First-principles data

DFT (r2SCAN) run on KMoO3(IO3) (space group P21/c) finished: formation energy = -1.50 eV atom⁻¹
DFT (r2SCAN) run on YPd4Pt (space group No. 12) finished: formation energy = -0.61 eV atom⁻¹
r²SCAN+rVV10 run on Rb2PuCl5 (space group Pnma) finished: formation energy = -2.47 eV atom⁻¹
DFT (r2SCAN) run on LaMnSe3 (space group Pnma) finished: formation energy = -1.55 eV atom⁻¹
DFT (r2SCAN) run on Nb6MnIn (space group No. 200) finished: formation energy = -0.04 eV atom⁻¹
DFT (r2SCAN) run on Mo2Zn (space group P-3m1) finished: formation energy = 0.06 eV atom⁻¹
DFT (r2SCAN) run on Pd3Pt2Ag3 (space group Immm) finished: formation energy = -0.03 eV atom⁻¹
DFT (r2SCAN) run on SrPt(SO4)2 (space group No. 12) finished: formation energy = -1.67 eV atom⁻¹
DFT (r2SCAN) run on Mg2Pd6Te (space group P-62m) finished: formation energy = -0.43 eV atom⁻¹
DFT (r2SCAN) run on Sc2IrGa6 (space group No. 65) finished: formation energy = -0.56 eV atom⁻¹
DFT (r2SCAN) run on Sr3Pt3Ga2 (space group No. 62) finished: formation energy = -0.94 eV atom⁻¹
DFT (r2SCAN) run on NaTlMgF6 (space group P42nm) finished: formation energy = -2.84 eV atom⁻¹
r²SCAN+rVV10 run on K2TlUTe4 (space group No. 10) finished: formation energy = -0.94 eV atom⁻¹
DFT (r2SCAN) run on MoFeAs (space group No. 62) finished: formation energy = -0.01 eV atom⁻¹
DFT (r2SCAN) run on YbPd3 (space group Pm-3m) finished: formation energy = -0.73 eV atom⁻¹
DFT (r2SCAN) run on Y2AgAu3 (space group No. 164) finished: formation energy = -0.73 eV atom⁻¹
DFT (r2SCAN) run on AgAu8Ga2 (space group No. 12) finished: formation energy = -0.07 eV atom⁻¹
DFT (r2SCAN) run on VGeSi (space group P3212) finished: formation energy = -0.26 eV atom⁻¹
DFT (r2SCAN) run on Ti2ReZn (space group P4/mmm) finished: formation energy = -0.41 eV atom⁻¹
DFT (r2SCAN) run on Rh4Pt2In2B (space group I4/mmm) finished: formation energy = -0.44 eV atom⁻¹
r²SCAN+rVV10 run on Pu(IO3)4 (space group No. 86) finished: formation energy = -0.91 eV atom⁻¹
r²SCAN+rVV10 run on Cs5HgBi2 (space group No. 15) finished: formation energy = -0.47 eV atom⁻¹
DFT (r2SCAN) run on La4Pt2In (space group No. 55) finished: formation energy = -0.86 eV atom⁻¹
DFT (r2SCAN) run on Rb3AgF6 (space group No. 14) finished: formation energy = -2.32 eV atom⁻¹